Computed values

1. TaN (tantalum mononitride) [P$\bar{6}$m2], WC-type structure, in shear on (10-10) along [0001], other stresses relaxed: r2SCAN shear modulus (at small strain) 251 GPa
2. α-cristobalite SiO2(101) with 4.9 single silanols per nm², Al atom (in C4H10AlO; bonded to O and C, and to 2 O of the surface) of the adsorbed product of the step O-H* + AlMe2(OiPr) → O-AlMe(OiPr)* + CH4, coverage 0.61 per nm²: PBEsol ΔSCF on r2SCAN+rVV10 geometries (remark: its lab check passed, but had no case like this; its calibration, in a metal, may not carry over; the product may have lower forms) core-level Al 2p3/2 binding energy (from the vacuum level of the adsorbate-free surface, calibrated to one measured line) 79.30 eV
3. cyclo[CH(CH2CH3)CH2CH2CH2CH2CH2] adsorbed on Ru(10-15): optB88-vdW//rev-vdW-DF2 (remark: the same calculation in rev-vdW-DF2 missed its lab check) adsorption energy (negative if bound) -1.21 eV, formation energy (against CH4(g) and H2(g)) 3.81 eV
4. interstitial O in amorphous InGaZnO4 of low density (5.24 g/cm³), at a site where it rests at charge 0 as a peroxide ion, with O bonded to Ga at 1.89 Å, Zn at 2.11 Å, and O bonded to Ga at 1.93 Å, Zn at 2.18 Å: HSE06 (remark: a learned potential made the glass; not checked against measurements, and a related check on crystals missed; the RPA puts such levels lower in energy; one site in one model) transition level below conduction band (0/-2) 1.09 eV
5. gaseous Mo(CO)3(PH3), name: tricarbonyl(phosphine)molybdenum: binary-encounter-Bethe (BEB) theory on Hartree-Fock orbitals with an ωB97M-V threshold (remark: not checked against measurements; Hartree-Fock's electronic state may differ from DFT's) peak total electron-impact ionization cross section 18.3 Å², electron energy at the peak of the ionization cross section 78 eV
6. WRh$_{3}$ [P6$_{3}$/mmc], r2SCAN structure: r2SCAN + Boltzmann transport with a constant mean free path (remark: this method missed its lab check) ordinary weak-field Hall coefficient at 295 K (negative if electron-like) (field along a) 0.599 ×10⁻¹⁰ m³/C, ordinary weak-field Hall coefficient at 295 K (negative if electron-like) (field along c) 2.23 ×10⁻¹⁰ m³/C, ordinary weak-field Hall coefficient at 295 K (negative if electron-like) (averaged over directions) 1.14 ×10⁻¹⁰ m³/C
7. zinc-blende InP [F-43m], Ca on In's site, with the pure elements as reservoirs: HSE06 (remark: not checked against measurements) formation energy with Fermi level in mid gap -0.13 eV, most stable charge with Fermi level in mid gap -1 e, formation energy with Fermi level at valence band top (charge 0) 0.45 eV, formation energy with Fermi level at valence band top (charge -1) 0.58 eV
8. cyclo[C(CHC)CHCHCHCH]* + O* → cyclo[C(CC)CHCHCHCH]* + OH* on Mo(110): RPBE//rev-vdW-DF2 (remark: not checked against measurements) reaction energy (each species adsorbed separately) 0.95 eV
9. model native oxide of Cu: Cu$_{2}$O(100), bridging OH coverage 5.6 per nm², reaction O-H* + Ru(PhEt)(Et-chd) → O-Ru(PhEt)(Et-chd·H)* (Ru(PhEt)(Et-chd) = (1-ethyl-1,4-cyclohexadiene)(ethylbenzene)ruthenium), 1.43 nm² cell, gas at 10 Pa: transition-state theory on HSE06-D3(BJ)//r2SCAN+rVV10 (remark: r2SCAN+rVV10 missed its lab check on sticking probabilities; a lower path may exist; crowded by its periodic images) Arrhenius activation energy of the reaction from the adsorbed state (250 °C) 2.01 eV, log10 of the rate constant of the reaction from the adsorbed state in s⁻¹ (250 °C) -6.8, log10 of the forward rate per site in s⁻¹, ignoring the reverse reaction (250 °C) -9.4
10. non-crystalline In–Ga–Zn oxide with [In]:[Ga]:[Zn] = 1:1:4, O atom (bonded to 1 In, 1 Ga and 2 Zn at 1.87 to 2.32 Å), defect-free, quenched sample 1: HSE06 on r2SCAN geometries (remark: such values missed their lab check; a learned potential made the glass) quadrupole coupling C_Q of ¹⁷O 1.68 MHz
11. gaseous MoO2(NH2), name: amidodioxomolybdenum: r2SCAN-D4//ωB97X-D3(BJ) (remark: not checked against measurements) vertical ionization energy 8.72 eV, adiabatic ionization energy 8.43 eV, vertical electron affinity 1.20 eV, adiabatic electron affinity 1.39 eV, anion vertical detachment energy 1.41 eV
12. gaseous BH2N(C(CH3)(NCH3))(CH3), 10 Pa in 100 Pa of N2: unimolecular rate theory on CCSD(T)//PBE0-D3(BJ) (remark: the same calculation in ωB97M-V missed its lab check on main-group rates; faster routes may be missing) log10 of an upper bound on the total one-step unimolecular decomposition rate in s⁻¹ (100 °C) -17.6, log10 of an upper bound on the total one-step unimolecular decomposition rate in s⁻¹ (200 °C) -10.1, log10 of an upper bound on the total one-step unimolecular decomposition rate in s⁻¹ (300 °C) -5.2, log10 of an upper bound on the total one-step unimolecular decomposition rate in s⁻¹ (400 °C) -1.7, temperature at which an upper bound on the total one-step unimolecular decomposition rate reaches 0.01 s⁻¹ 390 °C